LAK predicts that ScPb2BiO6 in #123 (remark: doubtful) has a harmonic average of the effective mass of holes over crystal directions of 0.573 m_0.
PBEsol predicts that ordered Ba0.5Sr0.5ZrO3 in #123 (+4.5% shear, axes [100] and [001]) (remark: doubtful) has a harmonic average of the effective mass of holes over crystal directions of 1.261 m_0.
PBEsol gives ordered BiIn0.5Ga0.5O3 in #187 a harmonic average of the effective mass of holes over crystal directions of 1.320 m_0.
r2SCAN predicts that GeSi4C5 in Cm has a harmonic average of the effective mass of holes over crystal directions of 0.450 m_0.
PBE predicts that PbCaF4 in #166 has a harmonic average of the effective mass of holes over crystal directions of 4.436 m_0.
PBE predicts that ordered InGa0.5Al0.5O3 in #146 has a harmonic average of the effective mass of holes over crystal directions of 1.900 m_0.
PBEsol predicts that MgZn2S3 in #9 (+5.4% shear, axes [001] and [010]) has a harmonic average of the effective mass of holes over crystal directions of 0.445 m_0.
PBEsol predicts that Ga7Te10 in #155 (at a pressure of 6 GPa) has a harmonic average of the effective mass of holes over crystal directions of 0.922 m_0.
PBE gives LaBiGa2O6 in P4/mmm (remark: doubtful) a harmonic average of the effective mass of holes over crystal directions of 1.311 m_0.
PBE+D3(BJ) predicts that copper(I) tetrachloroaluminate in #10 (uniaxial strain ε = +2.4% along [100]) (remark: doubtful) has a harmonic average of the effective mass of holes over crystal directions of 4.913 m_0.
PBE predicts that antifluorite sodium telluride has a harmonic average of the effective mass of holes over crystal directions of 0.646 m_0.
PBE predicts that tantala in #55 (+2.4% biaxial strain in (010), no Poisson relaxation) (remark: doubtful) has a harmonic average of the effective mass of holes over crystal directions of 4.920 m_0.
PBE+D3(BJ) gives beta-silicon nitride a harmonic average of the effective mass of holes over crystal directions of 1.037 m_0.
PBE gives ZrMoO5 in #6 ((010) in-plane biaxial strain of +0.5%) a harmonic average of the effective mass of holes over crystal directions of 2.002 m_0, an energy relative to the unstrained structure of 0.450 meV per atom and an average in-plane stress (σ_xx + σ_yy)/2 (tensile > 0) of 1.372 GPa.
GFN1-xTB (tight binding) gives a sheet of Zr3SnS8 a harmonic average of the effective mass of holes over crystal directions of 0.526 m_0.
PBEsol predicts that Y3Sc2InN6 in #10 (uniaxial strain ε = +1.5% along [100]) has a harmonic average of the effective mass of holes over crystal directions of 0.448 m_0, an energy relative to the unstrained structure of 2.501 meV per atom and a σ_uniaxial (tensile > 0) of 4.211 GPa.
PBEsol gives ordered Sc0.125Ga0.125Al0.75N in #6 (remark: doubtful) a harmonic average of the effective mass of holes over crystal directions of 3.617 m_0.
RPBE predicts that ScSi2NbO8 in #119 ((001) in-plane biaxial strain of +3.6%) has a harmonic average of the effective mass of holes over crystal directions of 2.232 m_0.
PBEsol gives Mg2GeO2Se2 in #8 a harmonic average of the effective mass of holes over crystal directions of 1.180 m_0.
PBE predicts that Zr2SiN4 in #6 (remark: doubtful) has a harmonic average of the effective mass of holes over crystal directions of 2.088 m_0.
PBE predicts that cubic Ba2BiSbO6 (uniaxial strain ε = -2% along [111]) has a harmonic average of the effective mass of holes over crystal directions of 0.690 m_0, an energy relative to the unstrained structure of 2.794 meV per atom and a σ_uniaxial (tensile > 0) of -2.697 GPa.
PBEsol gives ordered CdS0.4Se0.4Te0.2 in #119 ([001] axis strained by -4.5%, remaining dimensions unchanged) a harmonic average of the effective mass of holes over crystal directions of 0.196 m_0, an energy relative to the unstrained structure of 11.24 meV per atom and a σ_uniaxial (tensile > 0) of -2.921 GPa.
PBE predicts that ordered Sn0.25Ge0.25Si0.5O2 in #1 (uniaxial strain ε = +1.5% along [001]) (remark: doubtful) has a harmonic average of the effective mass of holes over crystal directions of 5.912 m_0.
mBJ gives In2AlP2As in #44 a harmonic average of the effective mass of holes over crystal directions of 0.313 m_0.